Relaxed structures from a DFT study of Zr on Ga's site in GaAlAs2 (P-4m2)

They can include metastable forms and reference structures, such as a clean host or a free molecule. Learned potentials proposed many of the starting structures, and made any amorphous part.

A periodic cell (Al12As24Ga11Zr, charge -2, net moment 1 μB), relaxed in HSE06:
48
Lattice="-4.0142 -8.0284 -5.6691 4.0142 -8.0284 5.6691 -8.0284 4.0142 5.6691" pbc="T T T"
Al -6.065 -5.932 -2.82
As -6.035 -8.017 -1.486
As -2.024 -8.011 -1.469
As -2.033 -12.08 -1.448
As -6.039 -3.96 -1.384
As -2.026 -3.95 -1.43
Ga -4.041 -8.029 -0.032
Ga -0.035 -8.034 -0.005
Ga -8.052 -3.979 0
Ga -4.033 -4.002 0.006
As -4.022 -10.038 1.376
As -0.098 -10.05 1.369
As -8.035 -6.018 1.393
As -4.019 -6.026 1.394
As -0.088 -6.008 1.36
As -8.05 -1.969 1.402
As -0.016 -13.859 1.523
As 0.001 -2.162 1.515
As -4.051 -2.084 1.485
Al -6.014 -10.061 2.809
Al -10.021 -6.055 2.84
Al -6.029 -6.036 2.807
Al -2.031 -2.073 2.85
Al -6.058 -2.023 2.835
Al -10.028 -1.937 2.839
Al -2.062 -9.953 2.879
Al -2.047 -6.122 2.885
As 1.861 -8.014 3.916
As -6.03 -12.039 4.235
As -6.02 -8.045 4.215
As -6.058 -4.036 4.241
As -6.023 0.003 4.22
As -1.808 -8.045 4.334
As -2.041 -4.071 4.262
Ga -3.915 -8.043 5.532
Ga -8.046 -8.004 5.615
Ga -8.04 -0.008 5.627
Ga -3.992 -0.001 5.635
Zr 3.743 -8.007 5.72
Ga -4.04 -4.052 5.673
Ga -0.03 -4.042 5.664
Ga 1.109 -8.061 6.383
As -4.032 -6.087 7.042
As -4.014 -2.003 7.047
As -0.033 -5.987 7.113
Al -6.075 -6.05 8.367
Al -6.072 -1.96 8.363
Al -2.029 -5.999 8.489

A periodic cell (Al12As24Ga11Zr, net moment 1 μB), relaxed in HSE06 with forces of up to 0.13 eV/Å left:
48
Lattice="-4.0142 -8.0284 -5.6691 4.0142 -8.0284 5.6691 -8.0284 4.0142 5.6691" pbc="T T T"
Al -6.028 -6.003 -2.808
As -2.012 -12.063 -1.422
As -6.014 -8.031 -1.43
As -2.001 -8.024 -1.445
As -5.984 -3.998 -1.414
As -1.985 -3.986 -1.42
Ga -0.01 -12.009 -0.011
Ga -8.017 -8.034 0.002
Ga -3.999 -8.017 -0.018
Ga -7.959 -4.006 0.018
Ga -3.984 -4.014 0.005
As -3.999 -10.022 1.389
As -0.022 -10.018 1.395
As -8.021 -6.027 1.42
As -4.013 -6.023 1.416
As -0.021 -6.042 1.4
As -8.023 -1.999 1.429
As -4.011 -2.01 1.422
As 0.01 -13.931 1.493
As 0.006 -2.125 1.492
Al -5.994 -10.018 2.803
Al -2.013 -10.034 2.83
Al -6.017 -6.024 2.832
Al -2.016 -6.024 2.833
Al -6.013 -2.007 2.836
Al -10.013 -6.043 2.857
Al -10.01 -1.979 2.861
Al -2.02 -2.029 2.861
As -5.871 -12.043 4.169
As -6.031 -8.03 4.235
As -2.057 -8.032 4.235
As 1.844 -8.032 4.153
As -6.023 -4.017 4.236
As -6.005 -0.003 4.24
As -2.026 -4.032 4.259
Ga -4.04 -8.029 5.671
Ga -0.075 -8.038 5.667
Ga -8.03 -4.014 5.654
Ga -4.027 -4.024 5.676
Ga -0.007 -4.017 5.665
Ga -8.014 -0.037 5.662
As -4.017 -6.026 7.095
As 0.016 -6.033 7.075
As -4.011 -2.016 7.091
Al -6.047 -6.038 8.462
Al -1.982 -6.042 8.477
Al -6.046 -1.99 8.464
Zr -4.022 -4.013 11.302

A periodic cell (Al12As24Ga11Zr, charge -3, net moment 2 μB), relaxed in HSE06:
48
Lattice="-4.0142 -8.0284 -5.6691 4.0142 -8.0284 5.6691 -8.0284 4.0142 5.6691" pbc="T T T"
Al -2.046 -10.053 -2.858
Al -2.05 -5.992 -2.853
Al -5.973 -5.935 -2.827
As -2.025 -12.077 -1.466
As -6.003 -8.014 -1.475
As -1.999 -8.025 -1.456
As -6.002 -3.956 -1.385
As -2.006 -3.982 -1.442
Ga -0.041 -12.115 -0.017
Ga -7.994 -8.016 -0.04
Ga -4.007 -8.025 -0.017
Ga -0.021 -8.049 0.038
Ga -8.031 -3.981 -0.001
Ga -3.999 -3.99 0.019
Ga -0.018 -3.953 0.014
As -0.008 -14.091 1.394
As -0.047 -10.11 1.362
As -3.982 -10.037 1.393
As -8.03 -6.017 1.411
As -3.984 -6.019 1.419
As -0.018 -5.982 1.366
As -8.052 -1.968 1.42
As 0 -1.946 1.387
As -4.027 -2.106 1.559
Al -5.978 -10.067 2.841
Al -6.013 -6.034 2.824
Al -1.999 -9.948 2.88
Al -1.982 -6.135 2.887
Al -1.945 -2.075 2.853
Al -6.063 -2.008 2.866
As 1.332 -8.043 3.804
As -6.044 -8.041 4.231
As -6.03 0.023 4.244
As -6.048 -12 4.308
As -1.999 -4.079 4.26
As -6.05 -4.031 4.258
As -1.842 -8.049 4.38
Zr 3.455 -8.014 5.283
Ga -3.954 -8.034 5.552
Ga -4.01 -4.04 5.666
Ga 0.008 -4.044 5.675
Ga 1.004 -8.039 6.391
As -3.967 -1.997 7.049
As -3.993 -6.06 7.06
As -0.015 -5.946 7.193
Al -6.02 -6.062 8.408
Al -5.993 -1.992 8.419
Al -2.024 -5.946 8.563

A periodic cell (Al12As24Ga11Zr, charge -1), relaxed in HSE06 with forces of up to 0.14 eV/Å left:
48
Lattice="-4.0142 -8.0284 -5.6691 4.0142 -8.0284 5.6691 -8.0284 4.0142 5.6691" pbc="T T T"
Al -2.015 -10.038 -2.79
Al -5.998 -6.007 -2.806
Al -2.004 -5.982 -2.796
As -1.989 -12.048 -1.408
As -6.01 -8.015 -1.409
As -2.002 -8.004 -1.431
As -5.977 -3.986 -1.41
As -1.957 -3.974 -1.406
Ga -4.008 -12.031 -0.002
Ga -8.014 -8.024 0.02
Ga -3.994 -8.003 0.001
Ga -0.021 -8.017 0.017
Ga -7.959 -3.996 0.025
Ga -3.967 -3.996 0.01
Ga -0.005 -12.081 0.067
Ga 0.032 -3.963 0.062
As -3.998 -10.008 1.402
As -0.022 -10.024 1.387
As -8.041 -6.016 1.438
As -4.019 -6.005 1.432
As -0.025 -6.013 1.386
As -8.033 -1.989 1.443
As 0.012 -14.086 1.477
As -4.002 -2.006 1.458
As 0.014 -1.964 1.471
Al 1.966 -10.057 2.806
Al -5.993 -9.987 2.82
Al -2.001 -10.01 2.843
Al -2.007 -6.024 2.841
Al 1.964 -5.97 2.805
Al -6.033 -6.019 2.851
Al -6.022 -1.989 2.856
Al -1.978 -2 2.869
As -5.849 -12.026 4.145
As 1.79 -8.018 4.108
As -6.046 -8.015 4.259
As -2.051 -8.018 4.269
As -6.038 -4.005 4.253
As -2.025 -4.022 4.258
As -6.007 0.009 4.262
Ga -4.046 -8.012 5.69
Ga -0.063 -8.033 5.705
Ga -4.027 -4.012 5.683
As -4.02 -6.007 7.115
As 0.02 -6.018 7.09
As -4.018 -2.006 7.109
Al -1.977 -6.043 8.495
Zr -4.053 -4.013 11.138

A periodic cell (Al12As24Ga11Zr, charge -1, net moment 2 μB), relaxed in HSE06:
48
Lattice="-4.0142 -8.0284 -5.6691 4.0142 -8.0284 5.6691 -8.0284 4.0142 5.6691" pbc="T T T"
Al -2 -10.058 -2.796
Al -6.012 -5.979 -2.799
Al -1.986 -5.956 -2.795
As -1.994 -8.003 -1.45
As -1.998 -12.067 -1.412
As -6.014 -8.009 -1.417
As -6.002 -3.979 -1.388
As -1.976 -3.965 -1.393
Ga -0.012 -12.052 0.021
Ga -4.008 -12.041 0.001
Ga -8.016 -8.02 0.016
Ga -3.986 -7.999 -0.018
Ga -0.017 -8.014 0.004
Ga -8.002 -3.989 0.013
Ga -3.984 -3.99 0.014
Ga 0.015 -3.979 0.031
As -3.991 -10.004 1.386
As -0.023 -10.03 1.377
As -8.032 -6.008 1.432
As -4.014 -6.006 1.428
As -0.029 -6.005 1.386
As -8.026 -1.985 1.44
As -3.999 -1.991 1.441
As 0.021 -13.948 1.531
As 0.008 -2.071 1.528
Al 1.962 -10.053 2.794
Al -5.977 -10.022 2.814
Al -2.004 -10.024 2.833
Al -6.027 -6.015 2.846
Al -2.009 -6.014 2.846
Al 1.958 -6.003 2.8
Al -6.013 -1.986 2.849
Al -1.997 -2.024 2.883
As 1.841 -8.036 4.107
As -5.889 -12.034 4.153
As -6.041 -8.027 4.244
As -2.051 -8.025 4.25
As -6.028 -4.003 4.254
As -2.037 -4.029 4.287
As -6.009 0.018 4.258
Ga -0.033 -8.036 5.65
Zr 3.973 -8.005 5.629
Ga -4.044 -8.017 5.677
Ga -4.034 -4.019 5.706
As -4.015 -6.027 7.117
As 0.034 -6.037 7.065
As -4.018 -1.998 7.11
Al -1.954 -6.02 8.486

A periodic cell (Al12As24Ga11Zr, charge -2, net moment 3 μB), relaxed in HSE06 with forces of up to 0.14 eV/Å left:
48
Lattice="-4.0142 -8.0284 -5.6691 4.0142 -8.0284 5.6691 -8.0284 4.0142 5.6691" pbc="T T T"
Al -1.998 -10.058 -2.815
Al -5.944 -6.001 -2.831
Al -1.996 -5.986 -2.806
As -2 -12.078 -1.425
As -5.986 -8.019 -1.428
As -1.977 -8.023 -1.446
As -5.998 -4.004 -1.404
As -1.972 -3.978 -1.409
Ga -4.002 -12.052 0.011
Ga -0.009 -12.124 0.007
Ga -7.989 -8.028 -0.004
Ga -3.97 -8.02 -0.004
Ga -0.001 -8.031 0.02
Ga -8.018 -3.994 0
Ga -3.986 -4.005 0.008
As -0.019 -10.088 1.343
As -3.988 -10.026 1.412
As -8.019 -6.02 1.423
As -3.985 -6.013 1.437
As -0.008 -5.981 1.356
As -8.024 -1.993 1.44
As 0.053 -14.067 1.456
As -3.986 -2.033 1.472
As 0.048 -1.976 1.455
Al -1.972 -10.037 2.838
Al -6.01 -6.031 2.838
Al -5.979 -10.09 2.862
Al -1.966 -6.036 2.854
Al -6.013 -1.998 2.855
Al -1.93 -2.019 2.85
As 1.585 -8.047 3.911
As -6.035 -8.05 4.23
As -5.999 0.022 4.247
As -6.025 -12.034 4.307
As -2.02 -8.044 4.283
As -6.016 -4.019 4.253
As -2.013 -4.028 4.264
Zr 3.634 -8.015 5.457
Ga -4.036 -8.025 5.665
Ga -0.013 -8.039 5.746
Ga -4.009 -4.032 5.693
Ga -8.006 0.078 5.692
As -3.987 -6.036 7.11
As 0.03 -6.015 7.12
As -3.979 -2.007 7.091
Al -6.042 -6.088 8.424
Al -6.028 -1.964 8.432
Al -1.97 -5.961 8.551

A periodic cell (Al12As24Ga11Zr, charge +1), relaxed in DD-RSH-CAM:
48
Lattice="-4.0142 -8.0284 -5.6691 4.0142 -8.0284 5.6691 -8.0284 4.0142 5.6691" pbc="T T T"
Zr -4.016 -8.018 -5.634
Al -6.058 -6.01 -2.799
As -2.017 -12.054 -1.426
As -6.012 -8.032 -1.431
As -2.002 -8.021 -1.438
As -6.017 -4.003 -1.42
As -2.011 -3.992 -1.418
Ga -4.003 -8.022 -0.008
Ga -7.984 -4.013 0.04
Ga -4.012 -4.022 0.011
As -4.001 -10.028 1.406
As -0.011 -10.022 1.414
As -8.023 -6.036 1.427
As -4.011 -6.026 1.421
As -0.008 -6.035 1.416
As -8.023 -1.995 1.428
As -4.017 -2.014 1.425
As 0.002 -13.915 1.499
As -0.002 -2.126 1.491
Al -6.008 -10.008 2.793
Al -2.012 -10.038 2.83
Al -6.012 -6.02 2.828
Al -2.011 -6.019 2.829
Al -6.017 -2.015 2.835
Al -10 -6.029 2.863
Al -9.995 -1.985 2.866
Al -2.045 -2.026 2.87
As -5.936 -12.045 4.179
As -6.011 -8.03 4.223
As -2.023 -8.03 4.221
As 1.915 -8.029 4.178
As -6.022 -4.019 4.231
As -6.004 -0.006 4.228
As -2.022 -4.031 4.25
Ga -8.025 -7.973 5.62
Ga -8.017 -0.052 5.625
Ga -4.015 -8.029 5.66
Ga -0.058 -8.038 5.685
Ga -8.021 -4.012 5.656
Ga -4.026 -4.023 5.667
Ga -0.012 -4.009 5.667
Ga -4.005 -0.005 5.665
As -4.017 -6.029 7.085
As 0.004 -6.023 7.08
As -4.012 -2.014 7.082
Al -2.002 -6.056 8.469
Al -6.027 -6.049 8.464
Al -6.023 -1.977 8.465

A periodic cell (Al12As24Ga11Zr, charge -2, net moment 1 μB), relaxed in DD-RSH-CAM:
48
Lattice="-4.0142 -8.0284 -5.6691 4.0142 -8.0284 5.6691 -8.0284 4.0142 5.6691" pbc="T T T"
Al -6.07 -5.932 -2.823
As -2.031 -12.078 -1.453
As -6.031 -8.017 -1.497
As -2.026 -8.01 -1.475
As -6.047 -3.959 -1.389
As -2.025 -3.95 -1.435
Ga -4.041 -8.031 -0.03
Ga -0.036 -8.033 -0.004
Ga -8.059 -3.98 0.002
Ga -4.035 -4.001 0.002
As -0.102 -10.052 1.373
As -4.02 -10.042 1.387
As -8.035 -6.02 1.401
As -4.015 -6.023 1.398
As -0.091 -6.006 1.368
As -8.051 -1.964 1.402
As -0.017 -13.875 1.524
As -4.058 -2.084 1.49
As -0.001 -2.145 1.511
Al -6.017 -10.061 2.81
Al -10.024 -6.052 2.839
Al -6.025 -6.036 2.807
Al -2.033 -2.074 2.847
Al -6.064 -2.023 2.838
Al -10.027 -1.938 2.837
Al -2.058 -9.947 2.886
Al -2.046 -6.129 2.892
As 1.873 -8.013 3.918
As -6.041 -12.039 4.235
As -6.015 -8.045 4.212
As -6.058 -4.037 4.237
As -6.023 0.003 4.217
As -1.775 -8.046 4.346
As -2.046 -4.073 4.255
Ga -3.901 -8.042 5.526
Ga -8.044 -8.011 5.615
Ga -8.04 -0.003 5.628
Ga -3.988 0.001 5.632
Zr 3.752 -8.004 5.716
Ga -4.041 -4.056 5.676
Ga -0.032 -4.041 5.659
Ga 1.1 -8.061 6.379
As -4.033 -6.093 7.049
As -4.014 -2.001 7.049
As -0.04 -5.987 7.113
Al -6.078 -6.05 8.368
Al -6.072 -1.958 8.363
Al -2.033 -5.999 8.492

A periodic cell (Al12As24Ga11Zr, net moment 1 μB), relaxed in DD-RSH-CAM:
48
Lattice="-4.0142 -8.0284 -5.6691 4.0142 -8.0284 5.6691 -8.0284 4.0142 5.6691" pbc="T T T"
Al -6.029 -6.005 -2.81
As -2.003 -8.024 -1.452
As -2.01 -12.063 -1.426
As -6.011 -8.03 -1.435
As -5.988 -3.999 -1.42
As -1.983 -3.987 -1.425
Ga -0.009 -12.015 -0.009
Ga -8.017 -8.033 0
Ga -3.999 -8.019 -0.016
Ga -7.963 -4.008 0.019
Ga -3.985 -4.013 0.002
As -4 -10.024 1.399
As -0.021 -10.017 1.398
As -8.021 -6.029 1.427
As -4.014 -6.021 1.418
As -0.021 -6.042 1.408
As -8.023 -1.997 1.431
As -4.011 -2.012 1.43
As 0.01 -13.944 1.494
As 0.006 -2.113 1.489
Al -5.998 -10.019 2.805
Al -2.011 -10.034 2.83
Al -6.016 -6.024 2.832
Al -2.017 -6.025 2.833
Al -6.016 -2.007 2.836
Al -10.015 -6.042 2.856
Al -10.009 -1.98 2.858
Al -2.018 -2.027 2.86
As -5.881 -12.042 4.171
As -6.032 -8.03 4.229
As -2.053 -8.032 4.231
As 1.854 -8.031 4.153
As -6.021 -4.017 4.231
As -6.007 -0.002 4.234
As -2.028 -4.031 4.252
Ga -4.04 -8.026 5.669
Ga -0.069 -8.04 5.669
Ga -8.031 -4.012 5.653
Ga -4.027 -4.027 5.678
Ga -0.007 -4.015 5.663
Ga -8.013 -0.034 5.663
As -4.016 -6.028 7.104
As 0.015 -6.03 7.077
As -4.012 -2.014 7.093
Al -6.047 -6.038 8.464
Al -1.981 -6.041 8.479
Al -6.043 -1.99 8.466
Zr -4.022 -4.011 11.299

A periodic cell (Al12As24Ga11Zr, charge -3, net moment 2 μB), relaxed in DD-RSH-CAM with forces of up to 0.12 eV/Å left:
48
Lattice="-4.0142 -8.0284 -5.6691 4.0142 -8.0284 5.6691 -8.0284 4.0142 5.6691" pbc="T T T"
Al -2.051 -10.05 -2.862
Al -2.052 -5.994 -2.857
Al -5.974 -5.934 -2.829
As -2.022 -12.073 -1.472
As -6 -8.014 -1.485
As -2.001 -8.024 -1.462
As -6.007 -3.955 -1.389
As -2.004 -3.985 -1.448
Ga -0.04 -12.126 -0.015
Ga -7.992 -8.015 -0.043
Ga -4.007 -8.027 -0.016
Ga -0.023 -8.048 0.038
Ga -8.035 -3.982 0.002
Ga -3.999 -3.989 0.015
Ga -0.019 -3.945 0.017
As -0.01 -14.114 1.39
As -0.047 -10.114 1.365
As -3.978 -10.04 1.403
As -8.03 -6.019 1.418
As -3.979 -6.017 1.422
As -0.02 -5.98 1.372
As -8.053 -1.964 1.42
As -0.003 -1.923 1.38
As -4.032 -2.108 1.566
Al -5.978 -10.068 2.843
Al -6.01 -6.033 2.823
Al -1.995 -9.945 2.886
Al -1.98 -6.141 2.893
Al -1.944 -2.075 2.851
Al -6.069 -2.008 2.868
As 1.336 -8.041 3.803
As -6.042 -8.041 4.228
As -6.033 0.023 4.242
As -6.058 -11.998 4.314
As -2.002 -4.082 4.254
As -6.05 -4.032 4.255
As -1.819 -8.05 4.39
Zr 3.46 -8.013 5.272
Ga -3.946 -8.033 5.549
Ga -4.01 -4.042 5.668
Ga 0.009 -4.043 5.671
Ga 0.993 -8.039 6.389
As -3.992 -6.064 7.067
As -3.965 -1.995 7.051
As -0.021 -5.943 7.197
Al -6.02 -6.064 8.409
Al -5.992 -1.988 8.418
Al -2.027 -5.944 8.568

A periodic cell (Al12As24Ga11Zr, charge -1), relaxed in DD-RSH-CAM:
48
Lattice="-4.0142 -8.0284 -5.6691 4.0142 -8.0284 5.6691 -8.0284 4.0142 5.6691" pbc="T T T"
Al -2.013 -10.036 -2.788
Al -5.996 -6.007 -2.801
Al -2.002 -5.985 -2.793
As -1.992 -12.046 -1.413
As -6.013 -8.017 -1.413
As -1.999 -8.006 -1.431
As -5.974 -3.984 -1.415
As -1.964 -3.973 -1.414
Ga -4.008 -12.032 0.001
Ga -8.018 -8.023 0.019
Ga -3.995 -8.002 -0.001
Ga -0.017 -8.017 0.019
Ga -7.957 -3.998 0.03
Ga -3.969 -3.999 0.016
Ga -0.006 -12.083 0.064
Ga 0.028 -3.964 0.057
As -3.997 -10.007 1.405
As -0.026 -10.027 1.393
As -8.039 -6.019 1.446
As -4.02 -6.009 1.44
As -0.028 -6.011 1.392
As -8.032 -1.99 1.447
As 0.013 -14.089 1.48
As -4.004 -2.004 1.462
As 0.013 -1.965 1.475
Al 1.966 -10.059 2.802
Al -5.995 -9.981 2.816
Al -2.004 -10.01 2.842
Al -2.007 -6.023 2.843
Al 1.964 -5.964 2.802
Al -6.032 -6.018 2.854
Al -6.022 -1.991 2.857
Al -1.982 -2 2.869
As -5.84 -12.025 4.132
As 1.785 -8.017 4.099
As -6.036 -4.005 4.248
As -6.045 -8.016 4.254
As -2.052 -8.018 4.26
As -2.02 -4.02 4.252
As -6.011 0.008 4.255
Ga -4.045 -8.012 5.691
Ga -0.067 -8.029 5.709
Ga -4.025 -4.01 5.681
As -4.019 -6.005 7.119
As 0.025 -6.016 7.1
As -4.019 -2.004 7.111
Al -1.977 -6.048 8.493
Zr -4.048 -4.014 11.137

A periodic cell (Al12As24Ga11Zr, charge -1, net moment 2 μB), relaxed in DD-RSH-CAM:
48
Lattice="-4.0142 -8.0284 -5.6691 4.0142 -8.0284 5.6691 -8.0284 4.0142 5.6691" pbc="T T T"
Al -2 -10.057 -2.797
Al -6.012 -5.979 -2.797
Al -1.985 -5.956 -2.794
As -1.995 -8.003 -1.457
As -1.997 -12.067 -1.417
As -6.015 -8.01 -1.422
As -6.006 -3.978 -1.393
As -1.977 -3.964 -1.397
Ga -0.01 -12.056 0.019
Ga -4.008 -12.041 0.001
Ga -8.015 -8.02 0.016
Ga -3.986 -7.999 -0.018
Ga -0.017 -8.014 0.003
Ga -8.009 -3.989 0.013
Ga -3.987 -3.992 0.016
Ga 0.016 -3.975 0.03
As -3.993 -10.004 1.392
As -0.023 -10.032 1.381
As -8.033 -6.008 1.438
As -4.014 -6.007 1.436
As -0.029 -6.004 1.392
As -8.026 -1.985 1.445
As -3.999 -1.991 1.447
As 0.021 -13.957 1.534
As 0.008 -2.062 1.53
Al 1.964 -10.054 2.793
Al -5.979 -10.022 2.814
Al -2.004 -10.025 2.832
Al -6.027 -6.015 2.846
Al -2.008 -6.014 2.846
Al 1.96 -6.002 2.8
Al -6.014 -1.986 2.848
Al -1.998 -2.023 2.883
As 1.853 -8.036 4.105
As -5.902 -12.035 4.152
As -6.039 -8.027 4.238
As -2.046 -8.026 4.244
As -6.028 -4.002 4.247
As -2.037 -4.029 4.282
As -6.009 0.018 4.253
Zr 3.972 -8.006 5.629
Ga -4.04 -8.017 5.676
Ga -0.026 -8.035 5.651
Ga -4.034 -4.019 5.706
As -4.014 -6.028 7.121
As 0.035 -6.035 7.073
As -4.018 -1.998 7.114
Al -1.956 -6.021 8.486

A periodic cell (Al12As24Ga11Zr, charge -2, net moment 3 μB), relaxed in DD-RSH-CAM:
48
Lattice="-4.0142 -8.0284 -5.6691 4.0142 -8.0284 5.6691 -8.0284 4.0142 5.6691" pbc="T T T"
Al -1.991 -10.057 -2.811
Al -5.951 -6.001 -2.826
Al -1.986 -5.987 -2.802
As -2.002 -12.08 -1.435
As -5.991 -8.02 -1.433
As -1.977 -8.023 -1.447
As -5.999 -4.003 -1.406
As -1.979 -3.975 -1.417
Ga -3.999 -12.053 0.011
Ga -0.01 -12.123 0.001
Ga -7.991 -8.026 -0.002
Ga -3.974 -8.025 -0.005
Ga 0 -8.032 0.021
Ga -8.02 -3.997 0.001
Ga -3.989 -4.003 0.013
As -0.025 -10.09 1.349
As -3.986 -10.031 1.419
As -8.014 -6.019 1.431
As -3.988 -6.018 1.437
As -0.017 -5.98 1.36
As -8.017 -1.997 1.445
As 0.054 -14.058 1.471
As -3.986 -2.027 1.474
As 0.048 -1.982 1.47
Al -1.974 -10.038 2.841
Al -6.007 -6.029 2.839
Al -5.978 -10.083 2.858
Al -1.972 -6.033 2.852
Al -6.009 -2 2.856
Al -1.937 -2.022 2.856
As 1.594 -8.046 3.904
As -6.03 -8.046 4.226
As -6.018 -4.019 4.249
As -5.999 0.017 4.243
As -6.025 -12.035 4.294
As -2.02 -8.04 4.271
As -2.01 -4.031 4.262
Zr 3.647 -8.015 5.475
Ga -4.032 -8.028 5.667
Ga -0.014 -8.035 5.741
Ga -4.009 -4.029 5.691
Ga -8.009 0.078 5.687
As -3.986 -6.034 7.11
As 0.032 -6.014 7.124
As -3.981 -2.005 7.095
Al -6.044 -6.09 8.415
Al -6.035 -1.962 8.423
Al -1.969 -5.97 8.546
